With PET-OMat-S (machine-learned potential), we obtain for a B_Se center (site 3 of 3) in monoclinic hafnium triselenide (P21/m, no. 11) (1 in 24) (remark: doubtful: it includes the strain energy of another functional's geometry) a substitutional energy of 4.08 eV.

With hybrid DFT (HSE06), we obtain for a Sn_In center (site 1 of 3) in hexagonal InAg2 (P-6m2, no. 187) (1 in 16) (remark: doubtful: it includes the strain energy of another functional's geometry) a substitutional energy of 0.36 eV.

Calculations on a Bi_Sr center (5-fold site) in orthorhombic Sn2Sr3O7 (Cmcm, no. 63) (1 in 6) with PBEsol+D3(BJ) (remark: doubtful: it includes the strain energy of another functional's geometry) yield a substitutional energy of 5.90 eV.

With LAK, we obtain for Si substituting for P (next to 3 Al and 1 In) in InAl5P6 (C222) (1 in 12) (remark: doubtful: it includes the strain energy of another functional's geometry) a substitutional energy of 2.76 eV.